DFT results

| Compound | Symmetry | Case | Functional | Remark | Result |
|---|---|---|---|---|---|
| an isolated pair of neutral V and Xe atoms | - | lowest electronic state found, relative to the separate atoms | scalar-relativistic Hartree-Fock | not checked against measurements | interaction energy (0.7 Å apart) 659.3 eV; interaction energy (0.8 Å apart) 423.0 eV; interaction energy (0.9 Å apart) 283.0 eV; interaction energy (1 Å apart) 191.1 eV; interaction energy (1.1 Å apart) 128.9 eV; interaction energy (1.2 Å apart) 87.34 eV |
| bare W(110) versus amorphous Si3N4 with 4.3 NH2 and 4.3 NH per nm² | - | initial uptake of MoCl5 after the inhibitor 1,3-dimethylimidazol-2-ylidene (100 Pa; a layer with a one-molecule gap in each cell wherever it stays), precursor at 10 Pa | transition-state theory on optB88-vdW//r²SCAN+rVV10 (no better than guessing on published processes) | r2SCAN+rVV10 missed its lab check on sticking probabilities; first steps on ideal surfaces, not a film's selectivity; one patch of a glass that a learned potential made; the slab has a lower form; this approach missed its lab check on selectivity; uptake on Si3N4 may be too high; uptake on W(110) may be too high | log10 of the uptake rate on W(110) over that on Si3N4 (250 °C) 0.0; log10 of the uptake rate on W(110) over that on Si3N4 (400 °C) 0.0; log10 of the uptake rate on W(110) over that on Si3N4 (550 °C) 0.4 |
| cubic NiSi2 | Fm-3m, cubic | free-standing 1.24 nm thick (111) film, 12-atomic-layer slab, both surfaces Si-terminated, unrelaxed spacing of 0.78 Å to the subsurface Ni layer, T = 300 K, transport along [1-21] | PBEsol on rescaled r²SCAN geometries | not checked against measurements | ballistic conductance per width (Fermi level shifted by -0.2 eV) 6.69 G₀/nm; ballistic conductance per width (Fermi level shifted by -0.1 eV) 6.98 G₀/nm; ballistic conductance per width (Fermi level shifted by +0.1 eV) 10.0 G₀/nm; ballistic conductance per width (Fermi level shifted by +0.2 eV) 10.3 G₀/nm |
| dimerized Si(100) (2×1) with a monolayer of H, one on each dimer atom | - | Cl atom (bonded to Si of the surface) of reacted SOCl2 (split into ClOS (on Si) and Cl (on Si)), surface coverage 0.85 nm⁻² | r²SCAN ΔSCF on r²SCAN+rVV10 geometries | its lab check passed, but had no case like this; other products may be lower | core-level Cl 2p3/2 binding energy (from the vacuum level of the adsorbate-free surface, calibrated to one measured line) 203.99 eV |
| Li_i in amorphous AlN | - | in charge state +1, mean value across supercells | RPA on r²SCAN's orbitals | not checked against measurements; a learned potential made the glass; from 1 of 3 cells | change from r2SCAN in the barrier to migrate 10 Å from its lowest site 0.01 eV |
| amorphous In-Ga-Zn-O (In:Ga:Zn = 5:1:6) | - | O atom (neighbours Zn at 1.96 Å (which has 4 O), Zn at 1.99 Å (4 O), In at 2.05 Å (5 O); 3.53 Å from the defect) at an O vacancy (charge 0; the missing O was bonded to 2 In and 1 Ga; nearest metals Ga at 1.5 Å, In at 1.8 Å, Zn at 3.2 Å, In at 3.3 Å and Zn at 3.4 Å), 1 eV broadening applied, energy calibrant: measured ZnO peak | r²SCAN with a full core hole | such values missed their lab check; a learned potential made the glass; includes a lasting rearrangement of the glass | onset of the O K-edge absorption (where the cross-section reaches 0.25 Mb) 531.09 eV; centroid of the O K-edge absorption (over 528 to 548 eV) 538.32 eV; peak energy of the O K-edge absorption (1st of 4 peaks) 533.7 eV; peak energy of the O K-edge absorption (2nd of 4 peaks) 535.5 eV; peak energy of the O K-edge absorption (3rd of 4 peaks) 539.9 eV; peak energy of the O K-edge absorption (4th of 4 peaks) 544.8 eV |
| the gas-phase dissociative ionization e⁻ + RhOBr → RhO + Br⁺ + 2 e⁻ | - | - | CCSD(T)//ωB97X-D3(BJ) | not checked against measurements; some of this molecule's thresholds have a large triples correction | thermochemical threshold energy at 0 K 14.50 eV |
| polar orthorhombic (Pca21) ZrO2 with Gd on 6.25% of the cation sites and compensating vacancies on 1.56% of the O sites | - | (001) film at -1% biaxial strain, one quasi-random Zr30Gd2O63 cell, single domain, axis 1 the long one and 3 along the polarization as counted from fluorite | r²SCAN+rVV10 | not checked against measurements | elastic constant C11 376 GPa; elastic constant C22 387 GPa; elastic constant C33 401 GPa; elastic constant C23 143 GPa; elastic constant C13 128 GPa; elastic constant C12 173 GPa |
| an isolated pair of neutral Ar and Re atoms | - | lowest electronic state found, spin-unrestricted | scalar-relativistic r²SCAN | - | expectation value of S² (2.2 Å apart) 8.78; expectation value of S² (2.4 Å apart) 8.79; expectation value of S² (2.6 Å apart) 8.79; expectation value of S² (2.8 Å apart) 8.79; expectation value of S² (3 Å apart) 8.79; expectation value of S² (3.25 Å apart) 8.79 |
| β-Ga2O3 | C2/m, monoclinic | Al-vacancy pair (Al_{Ga}–V_{Ga}), charge -1, spin 1, on the Ga site with 4 O at a mean 1.84 Å and the Ga site with 4 O at a mean 1.84 Å, about C2h symmetry, nucleus: O with 2 Ga at 1.97 Å, with the most spin, mean of 2 alike | HSE06 hybrid DFT | - | net p spin on the atom (in its PAW sphere) 0.732 electrons |
| conversion of the adsorbed acetylacetonate complex Al(acac)I to Al(acac)* and I* on RhAl(110) terminated by a mixed aluminum–rhodium layer | - | acac: acetylacetonate | harmonic transition-state theory on RPBE//rev-vdW-DF2 | a pose with a barely broken bond is lower; an earlier saddle may be higher | log10 of the forward rate constant in s⁻¹ (200 °C) 13.0; log10 of the forward rate constant in s⁻¹ (300 °C) 13.1; log10 of the forward rate constant in s⁻¹ (400 °C) 13.1 |
| monoclinic HfO2 | P21/c | Au on Hf's site, net spin 1 μB at charge +2 and 0 μB at charge +1 | DD-r²SCAN | - | mass-weighted displacement ΔQ between the charge states (+2/+1) 3.14 amu^½ Å; largest displacement of an atom between the charge states (+2/+1) 0.13 Å |
| AlMeCl2 adsorbed on hydroxylated α-Al2O3(0001), with 15.3 bridging OH per nm² | - | intact molecule, surface coverage 0.73 nm^-2 | rev-vdW-DF2//r²SCAN+rVV10 | not checked against measurements; counts from the monomer, though the vapour can be largely dimers | adsorption energy (negative if bound) -2.05 eV |
| rearranged form of amorphous InGaZnO4 with OH, after replacing 0.9 OH per nm² by F | - | reaction OH(surface) + 1/2 F2(g) → F(surface) + 1/2 O2(g) + 1/2 H2(g), 1.16 nm² cell | r²SCAN+rVV10 | not checked against measurements; one patch of a glass that a learned potential made | mean reaction energy (from zero up to this coverage) -0.71 eV |
| gas-phase TS connecting the reactants MoCl5 and Si(CH3)(OSiH3)3 with the products Mo(CH3)Cl4 and SiCl(OSiH3)3 | - | doublet path; second reactant: a molecular model of a methyl; surface modeled: a low-k organosilicate | ωB97X-D3(BJ) | - | Mo-Cl distance (breaking bond) 2.52 Å; Mo-Cl Mayer bond order (breaking bond) 0.59; Si-C distance (breaking bond) 2.24 Å; Si-C Mayer bond order (breaking bond) 0.39; Mo-C distance (forming bond) 2.19 Å; Mo-C Mayer bond order (forming bond) 0.88 |
| gaseous AlMe(AsH3)⁺ | - | doublet, cation of: (arsine)(methyl)aluminium | ωB97X-D3(BJ) | - | Al-C distance 1.938 Å; Al-As distance 2.596 Å; As-Al-C angle 108 degrees |